Simulation summary

DFT-r2SCAN run on sapphire (aluminum(III) oxide), Rh(i) center, most stable geometry for each charge state (remark: not checked against measurements) finished: relaxation volume for q = +2, E_F at the VBM = 17.1 Å³, relaxation volume ΔV_rel of the +2 charge state, Fermi energy at the conduction band edge = 33.1 Å³
HSEsol run on 4H-carborundum, Be(Si)–Be(Si) complex, most stable geometry for each charge state (remark: not checked against measurements) finished: V_rel (q = 0) = -0.8 Å³, rate of change of formation energy with (001) in-plane biaxial tensile strain at charge 0 = 105 meV/%, strain sensitivity of the defect formation energy under [100] uniaxial tensile stress, signed minimum over orientations (q = 0) = 11 meV/%, maximum ∂E_form/∂ε over orientations, uniaxial tension along [100] with lateral relaxation, charge state 0 = 70 meV/%
DFT-r2SCAN run on wurtzite AlN in P63mc, Ga on Al's site next to S on N's site, in its lowest form at each charge (remark: not checked against measurements) finished: relaxation volume for q = -1, E_F at the VBM = 20.1 Å³, relaxation volume ΔV_rel of the -1 charge state, Fermi energy at the conduction band edge = 13.3 Å³, linear strain dependence of the formation energy under in-plane biaxial tension on (001), defect charge -1, Fermi level pinned at the valence band edge = -425 meV/%, dE_f/dε for uniaxial stress ∥ [100] (ε > 0 in tension, q = -1, E_F = E_VBM, min. over orientations) = -157 meV/%, formation energy change per unit tensile strain under [100] uniaxial stress, highest value over orientations, q = -1, E_F at the valence band maximum = -149 meV/%
DD-r²SCAN run on wurtzite gallium mononitride, Sn(Ga)–V(Ga) complex, most stable geometry for each charge state (remark: not checked against measurements) finished: V_rel (q = 0) = 8.2 Å³, rate of change of formation energy with (001) in-plane biaxial tensile strain at charge 0 = -185 meV/%, strain sensitivity of the defect formation energy under [100] uniaxial tensile stress, signed minimum over orientations (q = 0) = -65 meV/%, maximum ∂E_form/∂ε over orientations, uniaxial tension along [100] with lateral relaxation, charge state 0 = -56 meV/%
DFT-r2SCAN run on bixbyite In2O3 in Ia-3, Ga on In's site next to a vacancy of In, in its lowest form at each charge (remark: not checked against measurements) finished: V_rel (q = 0) = -6.7 Å³
DFT-r2SCAN run on cubic gallium monoarsenide, Te(As)–V(As) complex, lowest-energy state along the hop path (remark: a rival form or path lies close; this method missed its lab check) finished: relaxation volume for q = -2, E_F at the VBM = 0.7 Å³, relaxation volume ΔV_rel of the -2 charge state, Fermi energy at the conduction band edge = -34.8 Å³
DFT-HSE06 run on baddeleyite (zirconium(IV) oxide), Ge(Zr)–Sr(Zr) complex, most stable geometry for each charge state (remark: not checked against measurements) finished: relaxation volume for q = -2, E_F at the VBM = 8.7 Å³, relaxation volume ΔV_rel of the -2 charge state, Fermi energy at the conduction band edge = 9.9 Å³, linear strain dependence of the formation energy under in-plane biaxial tension on (001), defect charge -2, Fermi level pinned at the valence band edge = -138 meV/%, first derivative of the defect formation energy with respect to tensile strain, [100] uniaxial stress, q = -2, Fermi level pinned at the top of the valence band = -125 meV/%
DFT-HSE06 run on zinc-blende ZnS, Mn(Zn) center, most stable geometry for each charge state (remark: not checked against measurements) finished: V_rel (q = 0) = 4.7 Å³, rate of change of formation energy with (001) in-plane biaxial tensile strain at charge 0 = -18 meV/%, strain coefficient of the formation energy for uniaxial stress along [110], tension positive, charge state q = 0 = -9 meV/%
DD-r²SCAN run on ordered Hf0.5Zr0.5O2 in Pc, no. 7, C(O)–Ti(Hf) complex, atomically ordered alloy, global-minimum geometry for each charge state q (remark: not checked against measurements) finished: relaxation volume for q = +2, E_F at the VBM = -0.2 Å³, relaxation volume ΔV_rel of the +2 charge state, Fermi energy at the conduction band edge = 4.2 Å³, linear strain dependence of the formation energy under in-plane biaxial tension on (001), defect charge +2, Fermi level pinned at the valence band edge = 6 meV/%, first derivative of the defect formation energy with respect to tensile strain, [100] uniaxial stress, q = +2, Fermi level pinned at the top of the valence band = 15 meV/%
DFT-HSE06 run on diamond-cubic germanium in Fd-3m, no. 227, Cd(Ge) center, most stable geometry for each charge state finished: V_rel (q = 0) = 11.4 Å³, rate of change of formation energy with (001) in-plane biaxial tensile strain at charge 0 = -67 meV/%, strain sensitivity of the defect formation energy under [110] uniaxial tensile stress, signed minimum over orientations (q = 0) = -58 meV/%, maximum ∂E_form/∂ε over orientations, uniaxial tension along [110] with lateral relaxation, charge state 0 = -7 meV/%
DD-r²SCAN run on alpha-quartz silicon(IV) oxide in P3221, no. 154, Al(Si)–K(i) complex, most stable geometry for each charge state (remark: depends on the cell's size; not checked against measurements) finished: relaxation volume for q = +1, E_F at the VBM = 43.5 Å³, relaxation volume ΔV_rel of the +1 charge state, Fermi energy at the conduction band edge = 64.2 Å³
DD-r²SCAN run on HfO2 in Pca21, N on O's site next to Y on Hf's site, in its lowest form at each charge (remark: not checked against measurements) finished: relaxation volume for q = +2, E_F at the VBM = 11.6 Å³, relaxation volume ΔV_rel of the +2 charge state, Fermi energy at the conduction band edge = 15.3 Å³, linear strain dependence of the formation energy under in-plane biaxial tension on (001), defect charge +2, Fermi level pinned at the valence band edge = -262 meV/%, first derivative of the defect formation energy with respect to tensile strain, [100] uniaxial stress, q = +2, Fermi level pinned at the top of the valence band = -48 meV/%